We ran r2SCAN on F on the O site (F_{O}) in zircon (ZrSiO₄) (lowest formation energy configuration for each q) (remark: not checked against measurements) and found that its P_min (q = +1, EF at VBM), lowest principal value of the elastic dipole tensor Pij (P > 0 for expansion) is -1.1 eV, its intermediate principal component of the defect elastic dipole in charge state +1, Fermi energy at the valence-band maximum, positive for a defect that expands the host is 1.0 eV and its largest principal value of the elastic dipole tensor in charge state +1 with the Fermi level at the VBM (positive for lattice expansion) is 4.6 eV. When bond scission in Ta(CH₃)(NH₂)Cl₂* to give Ta(NH₂)Cl₂* and CH₃* on the N-terminated ε-TaN(10-11) slab is calculated with rev-vdW-DF2 (remark: this method puts whole depositions too far uphill), the reaction energy with each species adsorbed separately is -0.39 eV. When interstitial P (Pᵢ) diffusion in IrAl in Pm-3m, #221 (P adjacent to 3 Al and 2 Ir at the highest saddle of the three-dimensional diffusion path, with host Al shifted out of lattice positions) is calculated with r2SCAN (remark: the real crystal is probably full of vacancies, unlike this ideal one), the q_Bader(P) is -0.81 e and the phosphorus atomic volume V from Bader partitioning is 13.9 Å³. We ran ωB97M-V/SMD//B3LYP-D4 with 12 explicit outer waters on the ligand substitution [Ru(H₂O)₆]²⁺ + C₂H₃O₂⁻ ⇄ [Ru(C₂H₃O₂)(H₂O)₅]⁺ + H₂O in aqueous medium (ligand, in any protonation state: acetate) (remark: this method missed its lab check; the method's mean absolute error on like measurements is 1.8 log units; a structure keeps a stray imaginary mode) and found that its common logarithm of the equilibrium binding constant at 25 °C is 2.8 and its standard Gibbs energy of reaction (ΔrG°) at 25 °C is -16.0 kJ/mol. We ran LDA on monoclinic (P21/c) ZrO₂ with Al on 6.25% and Ga on 6.25% of cation sites and compensating vacancies on 3.12% of O sites (σ = 0, single SQS configuration, Zr₂₈Al₂Ga₂O₆₂) (remark: not checked against measurements; the polar phase is strongly distorted) and found that its relative energy (polar Pca2_1 phase = 0) is -34.8 meV per formula unit. When the aqueous reaction of HF with [In(OH)₃-NH₂]⁻, a cluster representing InN in base, to break the In-N bond (3 added explicit waters, c(etchant) = 1 mol/L, via initial addition of the new group to the metal) is calculated with r²SCAN-D4/SMD//B3LYP-D4 (remark: this method missed its lab check; the change with temperature is unreliable; the metal has fewer neighbors than in many solids, so may react far more easily than its film; the metal may hold too few waters; ωB97M-V's barriers on metals are below measured ones), the log10(k_Eyring/s⁻¹) per bond at 80 °C with 1 mol/L etchant is 6.8. When Si-N bond breaking by H2O (H₃PO₄-assisted, aqueous, Si3N4 cluster model Si(OH)₂F-NHSiH₃) (associative pathway, 3 additional explicit waters, etchant concentration 1 mol/L) is calculated with r²SCAN-D4/SMD//B3LYP-D4 (remark: this method missed its lab check), the G_rel of the reactant complex (RC) at 25 °C, with the infinitely separated reactants set to zero is 14.5 kJ/mol, the Gibbs energy of activation Δ‡G for TS1 measured from the isolated reactants (formation of the Si-O bond, 25 °C) is 32.0 kJ/mol, the ΔG(INT1, adduct) at 25 °C relative to separated reactants is 29.5 kJ/mol, the Gibbs free energy of the second transition state (H transfer) relative to the separated reactants at 25 °C is 28.5 kJ/mol, the free energy of intermediate 2 (an adduct) with respect to the isolated reactants at 25 °C is 28.1 kJ/mol and the relative Gibbs energy of intermediate 3 (adduct, 25 °C, separated reactants = 0) is 4.8 kJ/mol. We ran scalar-relativistic Hartree-Fock on an isolated neutral Sc–Ag atom pair (lowest state identified, atoms colliding head-on, vs. initial relative kinetic energy) (remark: not checked against measurements) and found that its r_min(E = 1000 eV) is 0.597 Å and its r_min(E = 3000 eV) is 0.4084 Å. When an O atom (bonded to 3 Ga at 1.84 to 1.90 Å) in a-GaZnO (Ga:Zn = 1:2) (defect-free, melt-quenched sample 2) is calculated with r2SCAN (remark: such values missed their lab check; a learned potential made the glass), the ¹⁷O quadrupolar coupling constant C_Q is 4.72 MHz and the quadrupolar asymmetry is 0.32. When AlN:Zr with compensating cation vacancies, layered hexagonal with the layers fixed flat, cation-site fractions 6.25% Zr and 2.08% vacant (σ = 0, single SQS configuration, Al₄₄Zr₃N₄₈) is calculated with PBEsol (remark: the same calculation in HSE06 missed its lab check), the computed band gap (counting any defect levels) is 2.77 eV. We ran r²SCAN+rVV10 on Ta(NMe2)5 adsorbed on α-cristobalite SiO2(101) with 2.4 OSiMe3 and 2.4 OH per nm² (molecular adsorption, coverage 0.61 nm⁻²) (remark: one of several forms of this termination) and found that its surface deformation energy is 0.08 eV, its deformation energy of the adsorbate is 0.06 eV, its adsorbate-slab interaction energy, excluding deformation energies is -0.81 eV and its change in nonlocal dispersion energy on adsorption is -0.66 eV. We ran transition-state theory on ωB97M-V//r²SCAN+rVV10 on Ge2H6 adsorbed on Si0.5Ge0.5(100)-(2×1), with one Cl on each dimer atom (1.22 nm² cell, gas at 10 Pa) (remark: not checked against measurements; a lower, reacted state exists; one random arrangement of the alloy) and found that its log10(equilibrium coverage) of the molecularly adsorbed species at 250 °C, as a fraction of sites and with reactions neglected is -9.3. We ran rev-vdW-DF2//r²SCAN+rVV10 on an inhibitor layer of acetic acid (bound by AcOH → C2H3O2* + ½ H2) on pristine Pt(111) (1.67 nm² supercell) (remark: r2SCAN+rVV10 missed its lab check on layers' densities and losses) and found that its reaction energy per newly adsorbed molecule as the surface density rises from 0 to 0.6 molecules/nm² is -0.28 eV, its reaction energy per newly adsorbed molecule as the surface density rises from 0.6 to 1.2 molecules/nm² is -0.32 eV, its reaction energy per newly adsorbed molecule as the surface density rises from 1.2 to 2.4 molecules/nm² is -0.33 eV, its reaction energy per newly adsorbed molecule as the surface density rises from 2.4 to 3 molecules/nm² is -0.28 eV, its reaction energy per newly adsorbed molecule as the surface density rises from 3 to 4.2 molecules/nm² is -0.25 eV and its reaction energy per newly adsorbed molecule as the surface density rises from 4.2 to 4.8 molecules/nm² is -0.27 eV. We ran r²SCAN+rVV10 on Cl2 adsorbed on a free monolayer of h-BN (coverage 0.74 per nm², intact) (remark: not checked against measurements) and found that its adsorption energy, defined as E(adsorbate/surface) − E(surface) − E(free adsorbate) is -0.26 eV. We ran PBEsol on r²SCAN geometries on an interstitial Na in organosilicate glass (SiCOH) with a methyl-to-Si ratio of 1 (net charge 0, mean of the cells) (remark: not checked against measurements; the glass is a bond-switching model; charge or spin leaves the guest in some cells) and found that its overall barrier to travel 10 Å from the most stable position is 0.51 eV. We ran CCSD(T)//ωB97X-D3(BJ) on the gas-phase dissociation InCl2(OMe) → InCl(OMe) + Cl (remark: not checked against measurements) and found that its D_0 is 3.72 eV. We ran scalar-relativistic CCSD(T) on an isolated neutral Al–Kr atom pair (pair energy minus the sum of the isolated-atom energies, lowest state found) (remark: not checked against measurements) and found that its E_int at R = 2.2 Å is 1.643 eV, its E_int at R = 2.4 Å is 0.916 eV, its E_int at R = 2.6 Å is 0.510 eV, its E_int at R = 2.8 Å is 0.276 eV, its E_int at R = 3 Å is 0.141 eV and its E_int at R = 3.25 Å is 0.053 eV. When the gas-phase reaction SiCl(CH3)3 + cyclo[OSiH2OSiH2OSiH2OSiH2] → Si(CH3)3(OSiH2OSiH2OSiH2OSiH2Cl) (second reactant: a molecular model of a siloxane ring of four Si; surface modeled: silica) is calculated with ωB97X-D3(BJ), the 298 K reaction entropy at 1 bar is -157.7 J/(mol K) and the ΔZPE_rxn is 2.8 kJ/mol. When the reaction [C2H5O]* + Mo(PhEt)2 → [C2H5O]Mo(PhEt)* + PhEt (Mo(PhEt)2 = bis(ethylbenzene)molybdenum) at a full inhibitor layer of ethanol (bound by EtOH + OH* → C2H5O* + H2O; 5.4 per nm²), less one molecule per cell, on amorphous Al₂O₃ surface bearing 7.2 OH groups per nm² (1.11 nm² supercell, gas pressure 10 Pa) is calculated with transition-state theory on optB88-vdW//r²SCAN+rVV10 (remark: not checked against measurements; crowded by its periodic images; from a constrained structure, not a true saddle; one patch of a glass that a learned potential made; the slab has a lower form; the top may be a constrained point on the way into the layer; with estimated vibrations), the Arrhenius Ea of the reaction from the adsorbed state at 250 °C is 3.04 eV and the lg(k/s⁻¹) for the reaction starting from the adsorbed state, 250 °C is -17.1. When the wet-etch step in which aqueous HF cleaves the Si-H bond of SiGe (modeled as the cluster SiH(GeH₃)F-H) (associative pathway, 3 additional explicit waters, etchant concentration 1 mol/L) is calculated with LC-ωPBE-D3(BJ)/SMD//B3LYP-D4 (remark: this method missed its lab check), the G_rel of the reactant complex (RC) at 25 °C, with the infinitely separated reactants set to zero is 29.3 kJ/mol, the Gibbs energy of activation Δ‡G for TS1 measured from the isolated reactants (formation of the Si-F bond, 25 °C) is 32.7 kJ/mol, the free energy ΔG of the reaction intermediate referenced to infinitely separated reactants (adduct, 25 °C) is 24.8 kJ/mol, the Gibbs free energy ΔG at 25 °C of the second transition state, in which the Si–H bond breaks and hydrogen is transferred, referenced to infinitely separated reactants is 65.8 kJ/mol and the ΔG of the product complex vs. separated reactants (25 °C) is -63.3 kJ/mol. When the band of the rock of CH3 bonded to Si (mixed with the antisymmetric Si-C stretch of CH3 bonded to Si; the 3rd highest in wavenumber of 3 such; 3 modes per cell) at the reacting site after the step SiMe3Cl → SiMe3* + Cl* on bare Si(100), with buckled dimers (p(2×2)) (1.2 nm² cell) is calculated with rev-vdW-DF2 (remark: not checked against measurements; the product may have lower forms), the IR intensity per cell with the field normal to the surface is 0.4 km/mol. When the reaction [C2H3O2]H* + Ru(EtCp)2 → [C2H3O2]Ru(EtCp)* + EtCpH (Ru(EtCp)2 = bis(ethylcyclopentadienyl)ruthenium) at a full inhibitor layer of acetic acid (bound by AcOH + OH* → C2H3O2* + H2O; 3.9 per nm²) on amorphous Ta₂O₅ surface bearing 4.7 OH groups per nm² (1.27 nm² supercell, gas pressure 10 Pa) is calculated with transition-state theory on rev-vdW-DF2//r²SCAN+rVV10 (remark: not checked against measurements; one patch of a glass that a learned potential made; the reference layer relaxed to a lower form; the slab has a lower form; with estimated vibrations), the Arrhenius Ea of the reaction from the adsorbed state at 250 °C is 1.57 eV, the lg(k/s⁻¹) for the reaction starting from the adsorbed state, 250 °C is -1.3, the log10 of the rate constant of the reverse reaction in s⁻¹ at 250 °C is 7.2, the Arrhenius activation energy for product desorption into the gas phase at 250 °C is 0.80 eV, the log10(k_des/s⁻¹) of the gaseous product at 250 °C is 7.3 and the log10 of the reaction probability per surface collision at 250 °C is -14.0. When a C interstitial defect (Cᵢ) in β-trisilicon tetranitride (spin magnetic moments of 1 and 0 μB in charge states -3 and -4, respectively, metastable in charge state -3) is calculated with r2SCAN (remark: one charge is never the lowest (negative U); the same atoms are lower as another defect; an unsure charge correction; such values missed their lab check), the Franck–Condon relaxation energy in charge state -3 after a vertical transition from charge state -4 is 1.17 eV, the Huang–Rhys factor in charge state -3, starting from the geometry of charge state -4 is 17, the energy of the effective phonon mode at charge -3, 1D configuration coordinate for the -3/-4 transition is 64 meV, the Franck–Condon relaxation energy in charge state -4 after a vertical transition from charge state -3 is 1.47 eV, the Huang–Rhys factor in charge state -4, starting from the geometry of charge state -3 is 17 and the energy of the effective phonon mode at charge -4, 1D configuration coordinate for the -3/-4 transition is 80 meV. We ran r²SCAN+rVV10 on the reaction PH3(g) → PH2* + H* (dissociative adsorption) at two neighbouring atoms of a step's edge (bare Si and bare Si) on 4H-SiC(000-1) with single-bilayer steps and hydrogen passivation everywhere but the reaction site (2.62 nm² surface cell) (remark: this method missed its lab check on barriers; a barrierless path may exist; a spin crossing wasn't calculated; a structure isn't fully relaxed; its electronic state is in doubt) and found that its apparent activation energy (TS relative to the separated reactants) is -0.38 eV. We ran optB88-vdW//rev-vdW-DF2 on BH-covered W(110) (surface cell area 1.14 nm²) and found that its ΔEf per adsorbate at 0.9 nm^-2 vs. BH₃(g) and H₂(g), mean is -1.80 eV, its ΔEf per adsorbate at 5.3 nm^-2 vs. BH₃(g) and H₂(g), mean is -1.97 eV, its ΔEf per adsorbate at 7.9 nm^-2 vs. BH₃(g) and H₂(g), mean is -1.91 eV, its ΔEf per adsorbate at 14.1 nm^-2 vs. BH₃(g) and H₂(g), mean is -1.84 eV, its ΔEf per adsorbate at 16.7 nm^-2 vs. BH₃(g) and H₂(g), mean is -1.71 eV and its ΔEf per adsorbate at 19.3 nm^-2 vs. BH₃(g) and H₂(g), mean is -1.57 eV. We ran TASK on substitutional nitrogen on the oxygen site with additional hydrogen in the vicinity of the amorphous Al₂O₃/bixbyite In₂O₃(001) interface (2.5 Å from interface 1, on the bixbyite In₂O₃ side) (remark: one site in one model; the passivant doesn't stay bonded at the defect; its depth differs with its charge; the same calculation in HSE06 missed its lab check) and found that its +4/+1 ionization level above the VBM of bixbyite In₂O₃ is 0.36 eV and its +1/0 ionization level above the VBM of bixbyite In₂O₃ is 0.35 eV. We ran scalar-relativistic r²SCAN on an isolated neutral Ag–Pt atom pair (spin treatment: unrestricted, state: lowest found) and found that its ⟨S²⟩ value at R = 0.4 Å is 3.76, its ⟨S²⟩ value at R = 0.45 Å is 1.76, its ⟨S²⟩ value at R = 0.5 Å is 1.52, its ⟨S²⟩ value at R = 0.6 Å is 0.76, its ⟨S²⟩ value at R = 0.7 Å is 0.76 and its ⟨S²⟩ value at R = 0.8 Å is 0.76. When amorphous indium gallium zinc oxide (In:Ga:Zn = 1:3:6 in atomic ratio) with interstitial oxygen (mean over 3 sites with 2 Ga + 2 Zn around the defect's anion, Fermi level at the conduction band minimum, against ½O2) is calculated with HSE06 (remark: a learned potential made the glass; not checked against measurements, and a related check on crystals missed), the energy of formation for charge state -2 is -1.41 eV. We ran LAK on r²SCAN geometries on Si (Fd-3m) with Tl on 3.12% of the Si sites (1.5×10²¹ cm⁻³) (periodic array of neutral dopants, at the undoped r2SCAN lattice, no spin-orbit coupling) (remark: the same calculation in HSE06 missed its lab check; the mass is rough, as the band is strongly mixed) and found that its optical effective mass of the valence-band holes is 0.414 m₀ and its Drude plasma frequency is 2.27 eV. We ran optB88-vdW//rev-vdW-DF2 on CH₃N(CH₂)CH₂* + O* → CH₃N(CH)CH₂* + OH* on Mo(110) (remark: the same calculation in rev-vdW-DF2 missed its lab check) and found that its ΔE‡ from the separately adsorbed reactants is 1.40 eV. We ran r²SCAN+rVV10 on rock salt GaN with Y on 25% of the cation sites (stress-free, one quasi-random Ga36Y12N48 cell) and found that its Ga effective coordination number is 4.7, its mean bond length of gallium atoms is 2.071 Å, its Y effective coordination number is 5.7, its mean bond length of yttrium atoms is 2.347 Å, its N effective coordination number is 4.5 and its mean bond length of nitrogen atoms is 2.113 Å. When single Rh atom on freestanding pristine monolayer PtS₂ in the 1T phase is calculated with rev-vdW-DF2 on r²SCAN+rVV10 geometries (remark: not checked against measurements; may not be converged), the out-of-plane migration barrier through the layer, starting at the deepest site is 2.30 eV.